amorphous InGaZnO4 of low density (4.75 g/cm³), O atom (bonded to 1 Ga and 2 Zn; 3.75 Å from the defect) at interstitial H (charge +1; as a hydroxyl; nearest metals Zn at 2.4 Å, In at 2.5 Å, Zn at 2.8 Å, Zn at 2.9 Å and Ga at 3.2 Å) by HSE06 on r²SCAN geometries (remark: such values missed their lab check; a learned potential made the glass; includes a lasting rearrangement of the glass) => nuclear quadrupole coupling constant C_Q of ¹⁷O 4.87 MHz